MgV3N (Pm-3m) by SevenNet-0 (machine-learned potential) => isotropic aggregate VP 8.030 km s⁻¹, shear sound speed (polycrystalline) 3.612 km s⁻¹, Debye temperature ΘD from the average sound velocity 524.1 K
ordered Mg0.75Cd0.25At2 (I-42m) by r2SCAN+D3(BJ) => electron effective mass m* 0.22 m_e
Sc4Ga3N7 (R-3m) by vdW-DF2 => hole effective mass (harmonic mean over directions) 0.579 m_e
RuLiO3 (Pmmm) by hybrid DFT (HSE06) => mean atomic volume 11.4 Å³ per atom